[HSE06 hybrid DFT] monoclinic Ag1 Cu4(001) surface (C2/m), 12.4 Å film: work function = 4.11 eV
[DFT-LDA] MoNi2, (001) film, about 11 Å thick: work function = 4.20 eV
[r2SCAN meta-GGA] tetragonal As2 Cu2 Sr1(100) surface (P4/nmm), 4.2 Å film: work function = 3.86 eV
[r2SCAN meta-GGA] tetragonal Al5 Cu2(110) surface (I4/mmm), 9.9 Å film: work function = 4.50 eV
[DFT-LDA] tetragonal Fe1 O1 Pd1 Te1(100) surface (P4/nmm), 7.7 Å film: work function = 4.92 eV
[HSE06 hybrid DFT] tetragonal Co2 Ti3 W1(101) surface (P4/mmm), 11.5 Å film: work function = 3.96 eV
[r²SCAN+D3(BJ)] monoclinic Ni1 Se6 Ta2 (C2/m), nanosheet, 1 layer: work function = 5.24 eV
[HSE06 hybrid DFT] Au3 Mn1, (0001) surface slab, about 9 Å thick, with Cu for the outermost Au: work function = 4.22 eV
[GGA-PBEsol] Cd1 Mg5 S6, (010) surface slab, about 11 Å thick ({110} on the underlying cubic axes), with Te for the outermost S: work function = 3.92 eV
[optB88-vdW] tetragonal Ge2 La1 Rh1 Zn1(100) surface (I-4m2), 8.3 Å film: work function = 3.66 eV
[HISS] Sc3Pt2In (P4/mmm), (101) surface, 6.3 Å film: work function = 3.92 eV
[r2SCAN meta-GGA] Ni1 Si2 Ti1, (100) surface slab, about 11 Å thick (on the ordered crystal's own axes), with Zr for the outermost Ti: work function = 4.20 eV
[optB88-vdW] Nb5V (C2/m), (010) surface, 20.4 Å film: work function = 4.84 eV
[HSE06 hybrid DFT] tetragonal Hf3 Ir1 Ru2(110) surface (P4/mmm), 9.2 Å film (remark: doubtful): work function = 4.41 eV
[vdW-DF2] tetragonal Co1 Ni2 W1(100) surface (I4/mmm), 5.2 Å film: work function = 4.38 eV
[GGA-PBEsol] tetragonal B1 Mo4 Si1(101) surface (P4/mcc), 5.5 Å film: work function = 4.28 eV
[HSE06 hybrid DFT] ZrNiAl-type GdPdAl(10-10) surface, 12.4 Å film: work function = 2.88 eV
[optB86b-vdW] TiAg2 (P6/mmm), (10-11) surface, 11.1 Å film: work function = 4.49 eV
[r²SCAN-L] BaPd2P4 (I4/mmm), (100) surface, 10.2 Å film: work function = 4.20 eV
[GAM] monoclinic Nb1 Rh1(010) surface (P2₁/m), 9.1 Å film: work function = 4.35 eV
[r2SCAN meta-GGA] monoclinic Ba3 Ge4 Pd2(110) surface (C2/m), 11.9 Å film: work function = 3.03 eV
[r²SCAN+SOC] trigonal Ag1 Al5(10-10) surface (P-3m1), 5.0 Å film: work function = 4.22 eV
[PBEsol+D3(BJ)] MgGa2SiN4 (I-42m), (100) surface, 6.8 Å film: work function = 5.69 eV
[r2SCAN meta-GGA] tetragonal Hf2 Ir1 Si2(100) surface (P4/mbm), 9.3 Å film: work function = 3.99 eV